First-principles data

When the (110) surface of Ti₂W₂C₃ [C2/m] (8.7 Å film) is calculated with SCAN+rVV10, the density of states within about 0.2 eV of the Fermi energy is 0.483 states/eV per atom.
When the (100) surface of AuAg₂Sn [I4̄m2] (8.6 Å film) is calculated with LDA, the density of states within about 0.2 eV of the Fermi energy is 0.349 states/eV per atom.
When the (001) surface of Zr₄CuSe₄S₄ [F4̄3m] (5.2 Å film) is calculated with HSE06, the density of states within about 0.2 eV of the Fermi energy is 0.326 states/eV per atom.
We ran GGA-PBEsol on the (110) surface of anti-post-perovskite V₃PN (5.9 Å film) and found that its density of states within about 0.2 eV of the Fermi energy is 0.820 states/eV per atom.
When the (0001) surface of Fe2Ni7 [P-31m] (6.0 Å film) is calculated with r2SCAN+rVV10, the density of states within about 0.2 eV of the Fermi energy is 0.922 states/eV per atom, the spin polarisation in the vicinity of the Fermi level is -70.36 % and the largest atomic spin magnetic moment is 3.039 μ_B.
When a (101)-oriented film of Nb₅Al₃ (about 11 Å thick, with Hf for the outermost Nb) is calculated with HSE06, the density of states within about 0.2 eV of the Fermi energy is 0.629 states/eV per atom.
When the (101̄1) surface of Be₂Zr [P6/mmm] (9.2 Å film) is calculated with GGA-PBEsol, the density of states within about 0.2 eV of the Fermi energy is 0.569 states/eV per atom.
We ran GGA-PBEsol on the (100) surface of Fe₇Ga₃ [C2/m] (12.7 Å film) and found that its density of states within about 0.2 eV of the Fermi energy is 0.709 states/eV per atom, its spin polarisation in the vicinity of the Fermi level is -36.50 % and its largest atomic spin magnetic moment is 2.646 μ_B.
When Ti₃WCo₂ [P4/mmm] is calculated with vdW-DF3-opt1, the density of states within about 0.2 eV of the Fermi energy is 0.892 states/eV per atom.
When the (001) surface of Ag₄Al₇ [C2/m] (6.6 Å film) is calculated with GGA-PBEsol, the density of states within about 0.2 eV of the Fermi energy is 0.351 states/eV per atom.
When AgSb₂Te₄ [R3̄m] is calculated with optB88-vdW, the density of states within about 0.2 eV of the Fermi energy is 0.591 states/eV per atom.
When the (100) surface of Nb5V [C2/m] (19.4 Å film) is calculated with r²SCAN, the density of states within about 0.2 eV of the Fermi energy is 1.291 states/eV per atom.